Simulation summary

Task: estimate the MACE-MPA-0 (machine-learned potential) result for tetragonal Ba3Lu2O7 (barium lutetium oxide) (I4/mmm).
Answer: bulk modulus 86 GPa

Q: What does PET-OMat-S (machine-learned potential) give for cubic NbNiCuIn intermetallic (F-43m)?
A: The bulk modulus is 148 GPa.

Q: What does GGA-PBEsol give for orthorhombic Ta2VIr3Rh3Zn3 (Imm2)?
A: The bulk modulus is 257 GPa.

Q: What does PET-OMAD-S (machine-learned potential) give for hexagonal Pt3Pd3Ge2Si (P-6)?
A: The bulk modulus is 189 GPa.

Task: estimate the GGA-PBEsol result for rhombohedral Ga7NAs6 (R3).
Answer: bulk modulus 78 GPa

Q: What does PET-MAD-S 1.6 (machine-learned potential) give for trigonal Ta2Mo2CN (P-3m1)?
A: The bulk modulus is 240 GPa.

Q: What does GGA-PBEsol give for cubic ZrTe (zirconium telluride) (Fm-3m)?
A: The bulk modulus is 96 GPa.

Q: What does LDA give for tetragonal NbCu3 intermetallic (I4/mmm)?
A: The bulk modulus is 201 GPa.

Task: estimate the GGA-PBEsol result for tetragonal MgAg2GeS4 (I-42m).
Answer: bulk modulus 65 GPa

Task: estimate the GGA-PBEsol result for monoclinic Be2Si2P3As (C2).
Answer: bulk modulus 94 GPa

Task: estimate the MACE-MPA-0 (machine-learned potential) result for monoclinic Sr5MgO6 (strontium magnesium oxide) (C2/m).
Answer: bulk modulus 86 GPa

Task: estimate the GGA-PBEsol result for cubic NaCaAlH6 (sodium calcium aluminum hydride) (F-43m).
Answer: bulk modulus 40 GPa

Task: estimate the GGA-PBEsol result for cubic Cs3SeO4H (P-43m).
Answer: bulk modulus 20 GPa

Q: What does GGA-PBEsol give for BeCdSn2P4 (I-4)?
A: The bulk modulus is 71 GPa.

Q: What does GGA-PBEsol give for ScPdCuGe2 (I-4m2)?
A: The bulk modulus is 125 GPa.

Q: What does GGA-PBEsol give for trigonal ordered In0.5Al0.5Sb (P3m1)?
A: The bulk modulus is 48 GPa.

Q: What does GGA-PBEsol give for rhombohedral Ni2SnSb (nickel tin antimonide) (R-3m)?
A: The bulk modulus is 109 GPa.

Task: estimate the HSE result for orthorhombic La2AlSi (lanthanum aluminum silicide) (Amm2).
Answer: bulk modulus 58 GPa

Q: What does PET-OMat-S (machine-learned potential) give for cubic NiSiGe (F-43m)?
A: The bulk modulus is 131 GPa.

Q: What does GGA-PBEsol give for orthorhombic V5Ru intermetallic (Cmmm)?
A: The bulk modulus is 228 GPa.

Q: What does HSE give for ZrNbP (I4/mmm)?
A: The bulk modulus is 180 GPa.

Task: estimate the SevenNet-l3i5 (machine-learned potential) result for Rb2CuAuO4 (Amm2).
Answer: bulk modulus 32 GPa

Q: What does WC give for cubic RhNiP (rhodium nickel phosphide) (F-43m)?
A: The bulk modulus is 230 GPa.

Task: estimate the GGA-PBEsol result for tetragonal Ir2ZnAl intermetallic (P4/mmm).
Answer: bulk modulus 243 GPa